Simulation summary

formula & case & method & remark & ¹⁷O NMR quadrupolar coupling parameter C_Q [MHz] \\
\hline
low-density amorphous InGaZnO₄ (5.53 g/cm³) & O atom (bonded to 1 Ga and 3 Zn at 1.86 to 2.08 Å), pristine, quenched model 1 & r2SCAN with semicore states & such values missed their lab check; a learned potential made the glass & -2.45 \\